Computed values

1. antiparallel bilayer SnS₂ with AbC AcB stacking, strain: +2% biaxial, stacking order: bottom → top, anions: uppercase: LDA (remark: not checked against measurements) van der Waals gap (distance between facing atomic planes) 2.711 Å, potential step (top vacuum minus bottom vacuum) 39.7 mV, ω_shear (rigid layers) 24.7 cm-1, rigid-layer breathing mode frequency 35.6 cm-1, average electrostatic potential at the top-layer atoms relative to the bottom-layer atoms 40.0 mV